orthorhombic V4Pd(010) [Fmmm, #69], 6.4-Å-thick slab | DFT-PBEsol | density of states within about 0.2 eV of the Fermi level: 1.115 states/eV per atom
tetragonal Zr4AuGe(101) [P4/mcc, #124], 4.2-Å-thick slab | HSEsol | density of states within about 0.2 eV of the Fermi level: 0.682 states/eV per atom
orthorhombic ordered Mg0.6Zn0.4(100) [Immm, #71], 8.8-Å-thick slab | DFT-HSE06 (remark: doubtful) | density of states within about 0.2 eV of the Fermi level: 0.412 states/eV per atom
hexagonal TaFeGe(11-20) [P63mc, #186], 6.1-Å-thick slab | DFT-r2SCAN | density of states within about 0.2 eV of the Fermi level: 0.568 states/eV per atom | spin polarisation near the Fermi level: -4.44 % | largest spin moment on one atom: 2.793 μB
monoclinic CoTi2S4(010) [C2/m, #12], 6.6-Å-thick slab | vdW-DF3-opt1 | density of states within about 0.2 eV of the Fermi level: 0.579 states/eV per atom
tetragonal Y2PdAg [P4/mmm, #123] | DFT-r2SCAN | density of states within about 0.2 eV of the Fermi level: 0.723 states/eV per atom | mean Fermi velocity: 5.200 10⁵ m/s
IrCo2AgAl4 [R-3m], (11-20) surface, 8.4 Å film | DFT-HSE06 | density of states within about 0.2 eV of the Fermi level: 0.324 states/eV per atom
monoclinic TiNbSi4(100) [C2/m, #12], 6.8-Å-thick slab | r2SCAN+SOC | density of states within about 0.2 eV of the Fermi level: 0.490 states/eV per atom
monoclinic HfNb2MoC4 [C2/m, #12] | AM05 | density of states within about 0.2 eV of the Fermi level: 0.422 states/eV per atom
hexagonal Ti2NSb(11-20) [P63/mmc, #194], 8.0-Å-thick slab | BEEF-vdW | density of states within about 0.2 eV of the Fermi level: 0.699 states/eV per atom
rhombohedral Ag2Cu3(10-11) [R-3m, #166], 9.4-Å-thick slab | r2SCAN+D4 | density of states within about 0.2 eV of the Fermi level: 0.266 states/eV per atom
Ti4MnRh3 [P4/mmm], (110) surface, 4.2 Å film | DFT-HSE06 | density of states within about 0.2 eV of the Fermi level: 0.552 states/eV per atom
NbW4Mo [P3m1] | DFT-r2SCAN | density of states within about 0.2 eV of the Fermi level: 0.365 states/eV per atom
monoclinic Hf2NbVN4 [Cm, #8] | DFT-r2SCAN | density of states within about 0.2 eV of the Fermi level: 0.224 states/eV per atom
Ru3Ir2Ni [P3m1], (11-20) surface, 8.1 Å film | DFT-HSE06 | density of states within about 0.2 eV of the Fermi level: 0.842 states/eV per atom
triclinic SnHgS2 [P-1, #2] | DFT-r2SCAN | density of states within about 0.2 eV of the Fermi level: 0.324 states/eV per atom
trigonal VWTaC3 [P3m1, #156] | HISS+SOC | density of states within about 0.2 eV of the Fermi level: 0.383 states/eV per atom
tetragonal SrNiGe3(100) [I4mm, #107], 8.7-Å-thick slab | r2SCAN+rVV10 (remark: doubtful) | density of states within about 0.2 eV of the Fermi level: 0.406 states/eV per atom
monoclinic PdAuCu3(001) [C2/c, #15], 4.3-Å-thick slab | WC | density of states within about 0.2 eV of the Fermi level: 0.431 states/eV per atom
hexagonal Ca2Au3Zn6(10-10) [P-62m, #189], 13.2-Å-thick slab | DFT-r2SCAN (remark: doubtful) | density of states within about 0.2 eV of the Fermi level: 0.355 states/eV per atom
CaGe2As2 [R-3m] | DFT-r2SCAN | density of states within about 0.2 eV of the Fermi level: 0.044 states/eV per atom
V2MoMn, (110)-cut slab, t ≈ 8 Å, outermost Mn atoms replaced with Fe | optB86b-vdW | density of states within about 0.2 eV of the Fermi level: 1.056 states/eV per atom | spin polarisation near the Fermi level: -1.75 % | largest spin moment on one atom: 0.781 μB
tetragonal Co4Zn [I4/m, #87] | DFT (LDA) | density of states within about 0.2 eV of the Fermi level: 1.267 states/eV per atom | spin polarisation near the Fermi level: -66.50 % | largest spin moment on one atom: 1.451 μB
tetragonal Sc5SiS4(110) [I4/m, #87], 17.5-Å-thick slab | MS-B86bl | density of states within about 0.2 eV of the Fermi level: 0.433 states/eV per atom